[r²SCAN+D4] HAsO2 (Pc): ΔEf = -1.18 eV/atom
[DFT-r2SCAN] LiCoAlSi (F-43m): volume = 11.3 A^3/atom
[DFT-r2SCAN] Ru2VGa (P4/mmm): D_calc = 10.06 g/cc, decomposition energy ΔEd (compound minus competing phases) = 26 meV atom⁻¹, E_coh per atom = 5.55 eV/atom, DOS at EF = 0.10 per eV per atom
[r²SCAN+rVV10, averaged at 300 K] Rb2Sn2O3 (C2/c): direction-averaged hole mass = 0.28 m₀
[Boltzmann equation in PET-MAD, on a structure that the potential relaxed and DFT didn't] CdI2-type HfSe2, temperature: 300: off-diagonal fraction κOD/κL at 300 K (phonon Boltzmann transport, MLFF) = 1 %, four-phonon scattering fraction for heat-carrying phonons at 300 K (BTE, MLIP) = 12 %, Λ50 at 300 K (phonon BTE, MLIP) = 59.2 nm
[Boltzmann equation in r²SCAN, with Be's mass set to 36] BeH2 (I-42d), temperature: 300, mass of: Be, mass: 36.0: average lattice thermal conductivity at 300 K (BTE, r2SCAN) with the atomic mass of one element changed = 18.41 W/m·K, maximum directional κL at 300 K from the r2SCAN phonon Boltzmann transport equation with one element's mass modified = 18.73 W/m·K, κ_lat along the lowest-conductivity axis (T = 300 K, BTE, r²SCAN, mass of one atomic species changed) = 17.77 W/m·K, κL,max/κL,min at 300 K (r²SCAN, BTE, mass of one element modified) = 1.05, isotopically pure average lattice thermal conductivity at 300 K (r2SCAN, BTE, one element's mass changed) = 18.41 W/m·K, mean fractional linewidth ⟨Γ/ω⟩ at T = 300 K from the phonon BTE (r2SCAN, one element assigned a different mass) = 4.0 %
[DFT-HSE06] FrLaO2 (R3m): theoretical Eg^dir = 4.31 eV, D_calc = 7.48 g/cc, decomposition energy ΔEd (compound minus competing phases) = 26 meV atom⁻¹
[DFT-PBE] LiScCu2 (Fm-3m): net magnetic moment μ = 0.00 Bohr magnetons per atom
[r²SCAN+rVV10] Li4TiO4 (Cmcm): volume = 9.8 A^3/atom
[r²SCAN+rVV10] TlGeI2Br (Cm): ΔEf = -0.51 eV/atom
[DFT-PBEsol] Y2CuAl3 (P3m1): electrical resistivity due to phonon scattering at 300 K along the least resistive direction = 32.43 micro-ohm cm, maximum-to-minimum directional resistivity ratio = 3.48, resistivity due to phonon scattering at 77 K, calculated with Ziman's formula = 6.84 micro-ohm cm, relative temperature coefficient of the electron-phonon resistivity, d(ln ρ)/dT, at 300 K = 0.37 % per K, Drude scattering time τ at 300 K = 14.3 fs, DFT-PBEsol intraband plasma frequency = 2.84 eV
[DFT-HSE06] ZnSnP2 (Pmc21): theoretical Eg^dir = 1.41 eV, D_calc = 4.49 g/cc, decomposition energy ΔEd (compound minus competing phases) = 9 meV atom⁻¹ [measured: ZnSnP2 (chalcopyrite, I-42d): band gap 1.45 eV, density 4.52 g/cm³ (298 K, X-ray)]
[DFT-r2SCAN] LiMgIn2 (I-4m2): net magnetic moment μ = 0.00 Bohr magnetons per atom
[DFT-r2SCAN] Pt3Si (I4/mcm): ΔEf = -0.49 eV/atom [measured: Pt3Si (phase not stated): formation enthalpy -211 kJ/mol (298 K)]
[DFT-r2SCAN] Zr3Ni3Sb4 (I-43d), no spin: ΔEf = -0.72 eV/atom
[r²SCAN+rVV10, for the best-conducting or the mean polarisation] SrNiSi (Pnma) (remark: above a zero of ε1 at 0.30 eV that is too damped to count): first plasmon energy Ep (best-conducting or mean polarisation) = 3.81 eV
[DFT-r2SCAN] Sr3O2(O2) (Imm2): ε∞ = 3.32, min ω_opt(Γ) = 89 1/cm, highest optical phonon frequency for q → 0 including the nonanalytic term = 1003 1/cm, lowest polar transverse optical phonon frequency ωTO = 89 1/cm, static birefringence = 0.37
[r²SCAN+rVV10] CuSe (P-6m2): transparency bandwidth above the lowest plasmon energy = 0.00 eV, bandwidth of hyperbolic dispersion = 0.28 eV, CIELAB chroma C*ab = 16, L* = 65, a* value = -12, color coordinate b* = 10
[r²SCAN+rVV10] AcCrO3 (Pm-3m): largest atom-resolved magnetic moment = 2.31 μ_B, magnetisation μ0M = 0.00 T, energetic preference for ferromagnetism over the lowest-lying alternative ordering = -142 meV per magnetic atom
[r²SCAN+D4] YBiO2Cl2 (P4/nmm): ΔEf = -2.48 eV/atom
[DFT-r2SCAN] Li6Au3In2Sb (I-4m2): solar absorptance of a flat surface = 34 %, −Re(ε)/Im(ε) at a wavelength of 633 nm = 1.38, reflectance at 633 nm = 70 %, daylight transmittance at a film thickness of 10 nm = 60 %, 633 nm reflectivity contrast between light polarizations = 4 points, median-to-maximum ratio of the plasma frequencies along the three principal axes = 1
[DFT-r2SCAN] NaLiWO4 (Imma): ε∞ = 2.92, minimum optical vibrational frequency = 84 1/cm, highest optical phonon frequency for q → 0 including the nonanalytic term = 942 1/cm, Li vibrational wavenumber (in phase with its own images) = 258 1/cm
[DFT-r2SCAN] RuIrP (F-43m): bandwidth of hyperbolic dispersion = 0.00 eV, CIELAB chroma C*ab = 15, L* = 74, a* value = 15, color coordinate b* = 5, minimum plasma energy over polarizations = 8.24 eV
[r²SCAN+rVV10] Li5Pt2 (P4/mbm), wavelength: 633, thickness: 10: color coordinate b* = -11, CIELAB chroma C*ab = 11, solar absorptance of a flat surface = 39 %, daylight transmittance at a film thickness of 10 nm = 52 %, bandwidth of hyperbolic dispersion = 0.24 eV, 633 nm reflectivity contrast between light polarizations = 37 points